DFT results

| Formula | Case | Theory | Remark | Thermodynamic energy threshold E_thr at 0 K [eV] |
|---|---|---|---|---|
| the gas-phase dissociative ionization e⁻ + MoOCl → MoO⁺ + Cl + 2 e⁻ | - | CCSD(T)//ωB97X-D3(BJ) | not checked against measurements; some of this molecule's thresholds have a large triples correction; a ground state's spin is unsure | 12.16 |
| dissociative ionization of gaseous SnH3(NiPr2) to SnH3⁺ + NiPr2 + 2e⁻ by electron impact | - | ωB97M-V//ωB97X-D3(BJ) | not checked against measurements | 10.06 |
| ion-pair production of [BCl2]⁺ and [BCl2]⁻ from B2Cl4 by electron impact in the gas phase | parent molecule: diboron tetrachloride | ωB97M-V//ωB97X-D3(BJ) | not checked against measurements | 10.19 |
| electron-impact cracking of AlCl2(NH3) gas to AlCl(NH3)⁺ + Cl + 2e⁻ | - | PBE0-D3(BJ)//ωB97X-D3(BJ) | not checked against measurements | 10.93 |
| gas-phase dissociative ionization e⁻ + FeCp(SiH3)(CO)2 → FeCp(SiH3)(CO) + CO⁺ + 2 e⁻ | - | ωB97M-V//ωB97X-D3(BJ) | not checked against measurements; the double hybrid and the other functionals disagree | 15.85 |
| the gas-phase dissociative ionization e⁻ + TaCl4(OtBu) → TaCl3(OtBu) + Cl⁺ + 2 e⁻ | - | PBE0-D3(BJ)//ωB97X-D3(BJ) | not checked against measurements | 16.90 |
| dissociative attachment process e + COI2 → O + CI2⁻ in the gas phase | - | r²SCAN-D4//ωB97X-D3(BJ) | not checked against measurements | 5.10 |
| dissociative (e,2e) ionization of gas-phase CHF2CF2 to CF2⁺ and neutral CHF2 | parent molecule: 1,1,2,2-tetrafluoroethyl radical | ωB97M-V//ωB97X-D3(BJ) | not checked against measurements | 13.65 |
| the gas-phase dissociative ionization e⁻ + Co(CO)2(NO)(NH3) → Co(CO)2(NH3) + NO⁺ + 2 e⁻ | - | PBE0-D3(BJ)//ωB97X-D3(BJ) | not checked against measurements | 11.55 |
| dissociative attachment process e + ClCN → Cl + CN⁻ in the gas phase | parent molecule: cyanogen chloride | ωB97M-V//ωB97X-D3(BJ) | not checked against measurements | 0.45 |
| gas-phase dissociative ionization e⁻ + NiCl2(cod) → NiCl(cod) + Cl⁺ + 2 e⁻ | cod: 1,5-cyclooctadiene | B2GP-PLYP-D3(BJ)//ωB97X-D3(BJ) | not checked against measurements; the double hybrid and the other functionals disagree | 14.93 |
| gas-phase ion-pair formation e⁻ + GaCl2(dmp) → GaCl(dmp)⁺ + Cl⁻ + e⁻ | dmp: 3-dimethylaminopropyl | ωB97M-V//ωB97X-D3(BJ) | not checked against measurements | 6.64 |
| gas-phase dissociative electron attachment e⁻ + BCl2(dmp) → BCl(dmp)⁻ (as loosely held pieces) + Cl | dmp: 3-dimethylaminopropyl | PBE0-D3(BJ)//ωB97X-D3(BJ) | not checked against measurements | 5.54 |
| gas-phase dissociative electron attachment e⁻ + BMe2(iPr) → BMe2 + iPr⁻ | - | PBE0-D3(BJ)//ωB97X-D3(BJ) | not checked against measurements | 4.29 |
| dissociative attachment process e + MoOBr3 → Br + MoOBr2⁻ in the gas phase | - | PBE0-D3(BJ)//ωB97X-D3(BJ) | not checked against measurements | 0.74 |
| dissociative (e,2e) ionization of gas-phase In(NCO)2 to NCO⁺ and neutral In(NCO) | - | B2GP-PLYP-D3(BJ)//ωB97X-D3(BJ) | not checked against measurements | 13.46 |
| gas-phase DEA reaction WS2 + e⁻ → WS + S⁻ | - | CCSD(T)//ωB97X-D3(BJ) | not checked against measurements; a ground state's spin is unsure | 3.02 |
| gas-phase ion-pair dissociation e⁻ + ZrClBr → ZrBr⁺ + Cl⁻ + e⁻ | - | ωB97M-V//ωB97X-D3(BJ) | not checked against measurements | 8.26 |
| the gas-phase dissociative ionization e⁻ + Te(CF3)Cl → TeCl + CF3⁺ + 2 e⁻ | - | B2GP-PLYP-D3(BJ)//ωB97X-D3(BJ) | not checked against measurements | 11.06 |
| gas-phase dissociative ionization e⁻ + Ti(NEtMe) → Ti + NEtMe⁺ (rearranged) + 2 e⁻ | - | CCSD(T)//ωB97X-D3(BJ) | not checked against measurements; a ground state's spin is unsure | 8.05 |
| dissociative electron ionisation of isolated Mg(OH) (products: Mg⁺, OH, 2 e⁻) | - | CCSD(T)//ωB97X-D3(BJ) | not checked against measurements | 10.74 |
| dissociative attachment process e + TeOF4 → F + TeOF3⁻ in the gas phase | - | B2GP-PLYP-D3(BJ)//ωB97X-D3(BJ) | not checked against measurements | -1.63 |
| the gas-phase dissociative electron attachment e⁻ + PH2(iPr) → PH(iPr) + H⁻ | - | B2GP-PLYP-D3(BJ)//ωB97X-D3(BJ) | not checked against measurements | 2.83 |
| electron-impact cracking of SiCl3Br gas to SiCl3⁺ + Br + 2e⁻ | - | PBE0-D3(BJ)//ωB97X-D3(BJ) | not checked against measurements | 11.79 |